A surface Ru atom (bonded to 6 Al and 4 Ru, and to C of the adsorbate; 0.1 Å above the adsorbate-free surface's top heavy atom; one of 2 alike) beside intact adsorbed CH2 on RuAl(110) (clean surface) (coverage 1.00 per nm²) was studied in PBEsol ΔSCF on r2SCAN+rVV10 geometries (remark: its lab check passed, but had no case like this), where its core-level Ru 3d5/2 binding-energy shift (relative to the substrate's own line) equals 0.27 eV.